| Crystal | Space group | Case | Theory | Result |
|---|---|---|---|---|
| Au6DyIn | Pmm2 | no spin | PBE | calculated density 15.53 g/cm³; DOS at E_F 0.35 per eV per atom |
| Fe2O3Rb2Se | R32 | - | r²SCAN | calculated density 4.00 g/cm³; energy above the lowest-energy combination of other phases 7 meV/atom; E_coh 4.30 eV/atom |
| LiBi4Br5 | Cm | - | HSEsol | net magnetic moment μ 0.00 Bohr magnetons per atom |
| BaGa2N4Zn2 | Cm | - | r2SCANh | calculated E_g (direct) 2.39 eV; calculated density 6.59 g/cm³ |
| CK2S3 | C2/c | - | r²SCAN | calculated E_g (direct) 1.32 eV |
| AsZr | P63/mmc | - | PBE | calculated density 6.57 g/cm³; energy above the lowest-energy combination of other phases 67 meV/atom; E_coh 5.68 eV/atom; DOS at E_F 0.61 per eV per atom |
| GeMn2Ni2Sb | P-4m2 | - | r²SCAN | largest atom-resolved magnetic moment 3.79 Bohr magnetons; μ_0M_s 0.91 T; unsigned degree of spin polarisation at E_F 35 %; energy of the lowest non-ferromagnetic order relative to the ferromagnetic state 154 meV per magnetic atom |
| HNiRbSe2 | P21/m | - | r2SCAN+rVV10 | cell volume per atom 24.0 Å³ per atom |
| MnO6V3 | P1 | transition: Curie | r2SCAN+U fit to orders, Monte Carlo | T_C (energy-mapping method) 162 K |
| LiNi2ZnH6 | R3 | - | r²SCAN | cell volume per atom 6.9 Å³ per atom |
| B2Os2Sr | Fddd | - | r²SCAN | shear modulus μ 54 GPa; Young's modulus (Y) 148 GPa |
| EuRbS2 | R-3m | - | PBE | net magnetic moment μ 1.50 Bohr magnetons per atom |